According to SevenNet-l3i5 (machine-learned potential), the (10-10) surface of Ti3CN2 (P-3m1) (10.4 Å film) has a specific surface energy of 2.83 J m-2.